3/4-ML F-covered GaN(0001) (ML = one F per top Ga), reaction Ga(hfac)2* + F* + Hhfac(g) → Ga(hfac)3* + HF(g) at a top Ga atom (originally bonded to 3 N and 3 F), 1.40 nm² slab cell | ωB97M-V//r2SCAN+rVV10 (remark: not checked against measurements; a state may be metastable; crowded by its periodic images; the polar slab has an unscreened field) | reaction energy of the ligand's uptake -0.84 eV
cubic Ru1 Ti1 in Pm-3m, No. 221, interstitial Cl (Cl_i) diffusion, rate-limiting transition state for 3D diffusion, Cl with 3 Ru and 2 Ti neighbors | r2SCAN | shortest Cl-Ru distance 2.11 Å | shortest Cl-Ti distance 2.13 Å | distance of Cl from the nearest ideal Ru site 1.51 Å | length of Cl's hop 2.17 Å